LAK on r2SCAN geometries gives an O atom (bonded to 4 In; 3.67 Å from the defect) at an O vacancy (charge 0; the missing O was bonded to 3 In; nearest metals In at 1.7 Å, In at 2.0 Å, In at 2.1 Å, In at 3.7 Å and In at 3.7 Å) in amorphous In-Ga oxide (In:Ga = 3:1) (remark: such values missed their lab check; a learned potential made the glass; the structure isn't a minimum in HSE06; it may ionize in a larger cell) a quadrupole coupling C_Q of ¹⁷O of -2.23 MHz. LC-ωPBE-D3(BJ)/SMD//B3LYP-D4 gives aqueous Ta-O scission with HF as the etching species (TaO(OH)2-OTaO(OH)2 cluster for Ta2O5) (1 M etchant, 3 more waters treated explicitly, bond from the metal to the incoming group forms first) (remark: this method missed its lab check; the change with temperature is unreliable; the metal has fewer neighbors than in many solids, so may react far more easily than its film; the metal may hold too few waters; ωB97M-V's barriers on metals are below measured ones; forms with a further bridge, which can be much lower, were left out) a log10 of the Eyring rate per bond in s⁻¹ (80 °C, 1 mol/L of etchant) of -1.8.